We ran DFT-HSE06 on CaCd2Cs2S4 (C2/m) and found that its V/N is 30 A^3/atom.
We ran r²SCAN+SOC on the Mo9Ta2 (1 0 0) surface (P-1) (15.5 Å thick film) and found that its work function Φ is 4.1 eV.
When Ag12Al5Ga (P-62m) is calculated with PET-OMat-S (machine-learned potential), the Voigt–Reuss–Hill shear modulus is 33.45 GPa, the aggregate Young's modulus Y (VRH) is 89.18 GPa, the elastic stiffness c11 is 142.4 GPa, the elastic stiffness c12 is 68.52 GPa, the elastic stiffness c13 is 58.50 GPa and the elastic stiffness c33 is 145.4 GPa.
We ran DFT-PBEsol on the neutral V_Pt defect (5-fold site) in Pt3RuSi4Zr2 (P-4m2) (30-site supercell, all Δμ = 0 relative to the elemental phases) and found that its formation enthalpy is 3.2 eV.
We ran DFT-r2SCAN on the neutral B_i defect in N5Ta4V (P-6m2) (40-atom simulation cell) and found that its N(E) within ~0.4 eV of E_F is 0.182 states/eV per atom.
We ran HISS on CNb2Ti (P63/mmc) and found that its theoretical energy band gap is 0.0 eV.
We ran BEEF-vdW on the (11-20) surface of YScSe2 (R3m) (5.7 Å film) (remark: doubtful: it includes the strain energy of another functional's geometry) and found that its γ_surf is 0.9 J/m^2.
We ran DFT-PBEsol on the Si_B defect (site 2 of 2) in BGaP2 (P3m1) (1 out of 8) and found that its substitution energy is 0.2 eV.
We ran DFT-HSE06 on B3Ba3LiN6Sr (R-3m) and found that its V/N is 17 A^3/atom.
We ran DFT-PBEsol on Mg6CuGa (Amm2) and found that its N(E) within ~0.4 eV of E_F is 0.334 states/eV per atom.
When the CoCu2Sc3 (0 1 0) surface (Cmmm) (20.2 Å thick film) is calculated with DFT-PBEsol, the magnetic moment per atom is 0.0 μB/atom.
When the neutral V_Cl defect in ordered ZrBr2.5Cl0.5 (Amm2) (32-site supercell, all Δμ = 0 relative to the elemental phases) is calculated with PET-MAD-S 1.6+D3(BJ) (machine-learned potential), the formation enthalpy is 4.3 eV.